Calculated properties

Within r²SCAN, interstitial C near the interface of SiO2 on 4H-SiC(1-100) (0.6 Å into the amorphous SiO2 from interface 2, bonded to 1 C + 1 O at charge +2, bonded to 1 C + 2 Si at charge -2, Fermi level at the VBM of 4H-SiC, against graphite) (remark: one site in one model; not converged with the cell's size; not checked against measurements) is found to have a formation energy (q = -2) of 7.91 eV. Within r²SCAN+rVV10//rev-vdW-DF2, Al(CH3CH(CH2)CH3)2 adsorbed on Al-terminated D023-ZrAl3(110) (remark: the same calculation in rev-vdW-DF2 missed its lab check; some starts fell apart, so it may be short-lived) is found to have a ΔEf (vs. Al(s), CH4(g), H2(g)) of 4.66 eV. oxygen vacancy (V_O) close to the interface between amorphous La2O3 and amorphous SiO2 (1.6 Å into the amorphous SiO2 from interface 1, at a site bonded to 2 Si, Fermi level at the VBM of amorphous La2O3, against O2 molecules) was studied in r²SCAN (remark: one site in one model; the defect moves or rebonds away from this site; not converged with the cell's size; not checked against measurements), where its formation energy (q = +2) equals 1.89 eV. acac adsorbed on Al/Ru-terminated RuAl(110) (acac: acetylacetonate) was studied in r²SCAN+rVV10//rev-vdW-DF2 (remark: the same calculation in rev-vdW-DF2 missed its lab check; the slab's lower magnetic state isn't used), where its ΔEf (vs. CH4(g), H2O(g), H2(g)) equals 3.85 eV. Within optB88-vdW//rev-vdW-DF2, CH2 adsorbed on Si-terminated CoSi2(111) precovered with 2.7 Co per nm² (1.12 nm² cell) (remark: the same calculation in rev-vdW-DF2 missed its lab check on clean surfaces) is found to have a formation energy referenced to gas-phase CH4 and H2 of 0.84 eV and an adsorption energy relative to that on the clean surface (positive = destabilized) of 0.04 eV. Within optB88-vdW//rev-vdW-DF2, C2H5 adsorbed on Rh(111) precovered with 5.0 I per nm² (1.01 nm² cell) (remark: the same calculation in rev-vdW-DF2 missed its lab check on clean surfaces) is found to have a formation energy referenced to gas-phase CH4 and H2 of 1.46 eV and an adsorption energy relative to that on the clean surface (positive = destabilized) of 0.55 eV. interstitial O near the a-SiO2/a-InGaZnO4 interface (model 2) (1.1 Å into the amorphous SiO2 from interface 2, bonded to 1 In + 1 O at charge +1, bonded to 3 In at charge -2, Fermi level at the VBM of amorphous InGaZnO4, against O2 molecules) was studied in HISS (remark: one site in one model; its depth differs with its charge; not checked against measurements), where its formation energy (q = +1) equals -0.28 eV. CH3CHOH* on hfac-precovered Ru(0001) (1.3 hfac/nm²) (1.59 nm² cell, hfac: hexafluoroacetylacetonate) was studied in RPBE//rev-vdW-DF2 (remark: the same calculation in rev-vdW-DF2 missed its lab check on clean surfaces), where its ΔEf (vs. CH4(g), H2O(g), H2(g)) equals 2.38 eV. CF3C(O)2CC(CF3)O adsorbed on the Ir(100) surface was studied in optB88-vdW//rev-vdW-DF2 (remark: the same calculation in rev-vdW-DF2 missed its lab check), where its ΔEf [H2O(g)/CH4(g)/HF(g)/H2(g) reference] equals 8.91 eV. Within optB88-vdW//rev-vdW-DF2, O adatom on Mo(321) already carrying 10.8 F atoms/nm² (1.11 nm² cell) (remark: the same calculation in rev-vdW-DF2 missed its lab check on clean surfaces) is found to have a formation energy referenced to gas-phase H2O and H2 of -1.27 eV and an adsorption energy relative to that on the clean surface (positive = destabilized) of 0.61 eV. SiH2CH3 on Si-terminated IrSi(011) (cell axes b < a < c) pre-covered with 8.9 Cl/nm² (1.57 nm² cell) was studied in optB88-vdW//rev-vdW-DF2 (remark: the same calculation in rev-vdW-DF2 missed its lab check on clean surfaces), where its ΔEf (vs. CH4(g), SiH4(g), H2(g)) equals -0.68 eV and its adsorption energy relative to that on the clean surface (positive = destabilized) equals 0.52 eV.